First-principles data

| Crystal | Symmetry | System | Functional | Remark | Result |
|---|---|---|---|---|---|
| hydroxylated (101) face of α-cristobalite (SiO2) bearing 4.9 Q³ silanols per nm² | - | etch step (*O)2SiF2 + H2S(g) → (*O)SiF2(SH) + *OH (H2S breaking the Si-O back bond; once the site has reacted with 1 HF), in-plane cell area of 1.63 nm² | transition-state theory on RPBE//r²SCAN+rVV10 | r2SCAN+rVV10 missed its lab check on barriers; a higher saddle may lie on the way | log₁₀ of the barrier-crossing rate (s⁻¹ per free site) from the gas phase at 25 °C and 1 Torr -27.7; log₁₀ of the barrier-crossing rate (s⁻¹ per free site) from the gas phase at 250 °C and 1 Torr -15.1; log₁₀ of the barrier-crossing rate (s⁻¹ per free site) from the gas phase at 600 °C and 1 Torr -8.2; log10(k/s⁻¹) for barrier crossing from the adsorbed state at 25 °C -19.4 |
| Mo(110) with a terrace Cl coverage of 5.4 nm⁻² | - | etch step *MoO2 + *Cl → MoO2Cl(g) (the Mo is an adatom, and takes Cl from the terrace), cell area 1.12 nm² | RPBE//r²SCAN+rVV10 | not checked against measurements; a lower path may exist; the open-shell product is less sure | E_a,overall (largest rise from any state to a later one, incl. desorption) 2.77 eV |
| baddeleyite-type HfO2 | - | interstitial hydrogen next to interstitial nitrogen, μ_tot(q = -1) = 1 μB, μ_tot(q = -2) = 0 μB, q = -2 in a metastable atomic configuration | HISS | one charge is never the lowest (negative U); the same atoms are lower as another defect; such barriers missed their lab check, and real ones can be far lower | electron capture barrier E_b (classical, CCD, initial charge state q = -1) 0.24 eV; Marcus barrier for conduction-band electron capture by the -1 charge state 0.28 eV |
| fragmentation of the cyclic adsorbate CH(SiCl3)CHCHCHCH into Cp and SiCl3 adspecies on the nickel-terminated (100) facet of delta-Ni2Si in the b < a < c setting | - | - | optB88-vdW//rev-vdW-DF2 | not checked against measurements | reaction energy with each species adsorbed separately -0.61 eV |
| surface reaction Al(CH2CHCH2)(C2H5)2_ads → Al(CH2CHCH2)(C2H5)_ads + C2H5_ads at the Al/Co-terminated (110) surface of CoAl | - | - | harmonic transition-state theory on rev-vdW-DF2 | this method missed its lab check on barriers; close to its periodic image, so may depend on the cell's size; the barrier may be far too high, as the path may not begin at the reactant's lowest pose; the path may not begin at the reactant's pose | log10 of the reverse rate constant in s⁻¹ at 300 °C, per site at unit coverages 5.8; base-10 logarithm of the reactive sticking coefficient at 300 °C 0.0 |
| H loss from adsorbed Mo(NH2)Cl to give Mo(NH)Cl* and H* on β-Mo2N(001) with Mo/N termination | - | - | optB88-vdW//rev-vdW-DF2 | this method puts whole depositions too far uphill; the program warned about an electronic state | reaction energy with each species adsorbed separately -0.01 eV |
| a-Al2O3 (7.2 OH/nm²) | - | bis(tert-butylimido)bis(dimethylamido)molybdenum adsorbed on a full inhibitor layer of ethanol (bound by EtOH + OH* → C2H5O* + H2O; 5.4 per nm²), less one molecule per cell,, supercell area of 1.11 nm² | transition-state theory on HSE06-D3(BJ)//r²SCAN+rVV10 | not checked against measurements; crowded by its periodic images; one patch of a glass that a learned potential made; the slab has a lower form; with estimated vibrations | Arrhenius desorption activation energy of the intact molecule at 250 °C 0.99 eV; 150 °C rate constant for desorption as the intact molecule, as log10(k/s⁻¹) 7.9; 250 °C rate constant for desorption as the intact molecule, as log10(k/s⁻¹) 10.1; 350 °C rate constant for desorption as the intact molecule, as log10(k/s⁻¹) 11.7 |
| amorphous In-Ga-Zn oxide (In:Ga:Zn = 2:1:1) | - | O atom (of a hydroxyl; neighbours Zn at 1.98 Å (which has 5 O), In at 2.06 Å (5 O); H at 0.985 Å; 0.98 Å from the defect) at interstitial H (charge +1; as a hydroxyl; nearest metals Zn at 2.5 Å, In at 2.5 Å, In at 2.6 Å, Ga at 2.7 Å and In at 3.1 Å) | HSE06 ΔSCF on r²SCAN geometries | a learned potential made the glass; without the cell's charged background, about 0.2 eV higher per unit of positive charge | oxygen 1s core-level binding energy minus its mean value in the film without defects 0.96 eV |
| beta-Si3N4 | - | interstitial silicon, total magnetization (μB): 1 for q = +1, 0 for q = 0 | HISS | the spin is unsure; such values missed their lab check | full width at half maximum of the emission band at 0 K for electron capture at charge +1 0.41 eV; emission linewidth at 0 K for hole capture by the 0 charge state 0.51 eV |
| neutral N atom interacting with a neutral K atom in vacuum | - | zero of energy at infinitely separated atoms, lowest electronic state obtained | scalar-relativistic LDA | not checked against measurements | energy relative to the separated atoms at R = 1.4 Å 2.627 eV; energy relative to the separated atoms at R = 1.5 Å 1.565 eV; energy relative to the separated atoms at R = 1.6 Å 0.906 eV; energy relative to the separated atoms at R = 1.8 Å -0.276 eV; energy relative to the separated atoms at R = 2 Å -1.181 eV; energy relative to the separated atoms at R = 2.2 Å -1.462 eV |
| cubic NiAl | Pm-3m | [1-10]-oriented step edge on the (110) face, single-height step on vicinal (3 3 -1) with 8.6 Å wide terraces, no reconstruction, PBEsol lowest-energy edge at midpoint chemical potentials, minimum coordination number 7 at Al, 0.5 extra Al atoms per repeat unit with respect to the bulk and terraces | r²SCAN+rVV10 on rescaled PBEsol geometries | such dipoles came out smaller than the few measured ones | step dipole moment per repeat unit (positive when it reduces the work function) 0.254 D |
| gas-phase reaction WO2Cl2 + H2O → WO2Cl(OH) + HCl | - | - | transition-state theory on r²SCAN-D4//PBE0-D3(BJ) | not checked against measurements; the barrier from the reactants' complex may be much higher | log10(k_obs/s⁻¹) under pseudo-first-order conditions, 100 Pa co-reactant, 200 °C -0.9; log10(k_obs/s⁻¹) under pseudo-first-order conditions, 100 Pa co-reactant, 300 °C -0.2; log10(k_obs/s⁻¹) under pseudo-first-order conditions, 100 Pa co-reactant, 400 °C 0.3 |
| the reaction Si2H6* → SiH3SiH2* + H* on Ru(0001) precovered with 11.8 O per nm² | - | 1.02 nm² cell | r²SCAN+rVV10//rev-vdW-DF2 | the same calculation in rev-vdW-DF2 missed its lab check on clean surfaces' barriers; it may split as it lands | activation barrier relative to the adsorbed reactant 0.02 eV |
| metal-ferroelectric-metal stack of (001)-oriented P4mm PbZr0.5Ti0.5O3 and Pt(001) electrodes at zero bias | - | 17 cation planes thick, ending in PbO, ordered alloy, fcc Pt strained to fit the film, abrupt single-domain model | RPBE on r²SCAN+rVV10 geometries | not checked against measurements | through-thickness electric field in the film (positive along P, negative against it) -1.4 MV/cm |
| amorphous In-Ga-Zn-O (In:Ga:Zn = 2:2:1) | - | Ga atom (bonded to 4 O; 3.79 Å from the defect) at interstitial H (charge +1; as a hydroxyl; nearest metals Zn at 2.4 Å, Zn at 2.4 Å, In at 2.7 Å, In at 3.4 Å and Ga at 3.5 Å) | r2SCAN meta-GGA | not checked against measurements; a learned potential made the glass; without the cell's charged background, about 0.2 eV higher per unit of positive charge; with the core hole its sign may differ | Ga 1s binding energy shift in the initial-state approximation, relative to the Ga mean in the pristine film 0.11 eV; initial-state ΔBE(Ga 1s) vs. the same atom without the defect 0.07 eV |
| (30-32) symmetric tilt grain boundary about the [1-210] axis in hcp Re | - | - | LAK + Landauer transport | the same calculation in r2SCAN missed its lab check | Sharvin-corrected specific resistance 1.25 fΩ m²; average reflection probability R 57.4 %; conductance per area from the Landauer formula 0.4607 ×10¹⁵ S/m² |
| gaseous PF3 | - | name: phosphorus trifluoride | ωB97M-V//ωB97X-D3(BJ) | the ion is at best metastable | P-centred 3p character of the orbital holding the additional electron in the structurally relaxed anion 78 %; F-centred 2p character of the orbital holding the additional electron in the structurally relaxed anion 20 %; r_rms (added-electron orbital, anion at its optimized geometry) 1.5 Å |
| AuAl | P21/m | Al vacancy, cell with β = 92° | PBEsol + transition-state theory with r²SCAN vibrations | the same calculation in r2SCAN missed its lab check on diffusion in compounds; the path runs obliquely to this direction | decadic logarithm of the defect diffusivity in cm²/s at 300 °C, across (100) -9.5 |
| an extra Mo atom in porous organosilicate glass (SiCOH) with two methyl groups to three Si | - | charge +1, mean over cells | r2SCAN meta-GGA | the glass is a bond-switching model; an electronic state is unsure; a saddle is unconfirmed | Bader charge of Mo at the transition state of migration 1.09 e; total magnetic moment at the transition state of migration 3.7 μ_B; first-neighbor distance of Mo at the saddle point for migration 1.81 Å; E_strain(TS) of the amorphous host, migration 3.81 eV |
| HCOOH on H-terminated Si0.5Ge0.5(100)-(2×1), with one H per dimer atom | - | coverage 0.82 per nm², reacted: CH3O2 (with H from the surface, on Si) | rev-vdW-DF2//r²SCAN+rVV10 | not checked against measurements; one random arrangement of the alloy; other products may be lower | adsorption energy of the reacted state relative to the gas-phase molecule (negative if exothermic) -0.95 eV |
| a-Al2O3/a-InGaZnO4 stack | - | O atom (bonded to 4 Al at 1.77 to 2.11 Å; 4.1 Å from the defect's centre; 4.5 Å into the amorphous Al2O3 from the interface) at an O vacancy (charge +2; 0.4 Å into the amorphous Al2O3 from the interface) in a stack | r²SCAN ΔSCF on HSE06 geometries | atoms' shifts narrowly missed their lab check; one small model of the interface; includes a wider rearrangement of the stack; atoms move off their sites; the band offset between the layers probably has the wrong sign | O 1s core-level shift with respect to the mean binding energy in the interior of a-InGaZnO4 without the defect 1.37 eV |
| tetragonal GeO2 | - | copper dopant on a germanium site, ground-state structure at each charge state q | DD-r²SCAN | not checked against measurements | relaxation volume in charge state 0 3.1 Å^3 |
| gaseous SnCl3(OSiMe3)⁻ | - | doublet, anion of: trichloro(trimethylsiloxo)tin | ωB97X-D3(BJ) | - | Hirshfeld charge q(Sn) 0.43 e; lowest net atomic charge on Cl from Hirshfeld population analysis -0.36 e; most positive chlorine Hirshfeld atomic charge -0.30 e; Hirshfeld charge on the trimethylsiloxo ligand -0.44 e; Hirshfeld spin density on Sn 0.45; minimum Hirshfeld atomic spin population ρ_s(Cl) 0.09 |
| single Zr_ad on bare, dimerized Si(100) (buckled, p(2×2)) | - | - | DFT (PBEsol) | the same calculation in r2SCAN+rVV10 missed its lab check on metal adatoms | energy of adsorption from the free atom (negative for stable adsorption) -6.913 eV |